First-principles data

[PET-OMAD-S (machine-learned potential)] CuAu-ordered Ga2SbAs (P-4m2), 1 + 1 superlattice: θD from elastic constants = 274.6 K
[MACE-MPA-0 (machine-learned potential)] Cu2InGaO4 (P-3m1), 1/1 SL: θD from elastic constants = 384.4 K
[MACE-MPA-0 (machine-learned potential)] YScAlInN4 (Cm), 1/1 SL: θD from elastic constants = 536.7 K
[DFT (PBEsol)] ZrHfCN (P4/mmm): θD from elastic constants = 628.8 K
[PET-OMat-S (machine-learned potential)] HfZrCo4 (F-43m), 1 + 1 superlattice: θD from elastic constants = 367.2 K
[MACE-MPA-0 (machine-learned potential)] Hf2NbWO8 (P1), 1 + 1 superlattice: θD from elastic constants = 395.3 K
[PET-OMat-S (machine-learned potential)] GaAlS3 (Cc): θD from elastic constants = 326.3 K
[SevenNet-l3i5 (machine-learned potential)] ScInGa2O6 (R3), 1 + 1 superlattice: θD from elastic constants = 500.4 K
[SevenNet-l3i5+D3(BJ) (machine-learned potential)] In2AlGaO6 (P-6m2), 1/1 SL: θD from elastic constants = 525.0 K
[MACE-MPA-0 (machine-learned potential)] NbCoPtAl (Pmmm): θD from elastic constants = 347.8 K
[SevenNet-0 (machine-learned potential)] Bi2ScAlO6 (R3), 1 + 1 superlattice: θD from elastic constants = 365.2 K
[SevenNet-0 (machine-learned potential)] H2CaCdO2Cl2 (P3m1), 1/1 SL: θD from elastic constants = 245.2 K
[MACE-MPA-0 (machine-learned potential)] PdPtGeSi (Pmc21), 1/1 SL: θD from elastic constants = 294.1 K
[PET-OMAD-S (machine-learned potential)] RbCuS2 (Cmcm): θD from elastic constants = 144.3 K
[PET-OMat-S (machine-learned potential)] LaYRh2As2 (Imm2), 1 + 1 superlattice: θD from elastic constants = 209.2 K
[PET-OMat-S+D3(BJ) (machine-learned potential)] InMgSiN3 (Cc): θD from elastic constants = 610.4 K